Calculated properties

4H-SiC, interstitial Al atom, 4H structure, charge state +3, defect density 1e20 cm^-3, orientationally averaged, electron-phonon scattering not included
functional: r²SCAN + T-matrix and Boltzmann transport
remark: this method missed its lab check on dopants that give free carriers; the defect's scattering is probably a little low
loss of lattice thermal conductivity (LTC) at 300 K: 39 %
excess thermal resistivity at 300 K: 1.5 m K/kW